Ta-Mo-Co-Pt compound TaMoCo4Pt2 (Amm2, no. 38) by DFT (r2SCAN) -> electronic density of states near the Fermi level (within about 0.4 eV) 0.554 states/eV per atom, near-E_F spin polarization 8.61 %, max. atomic spin moment m_s 1.231 μ_B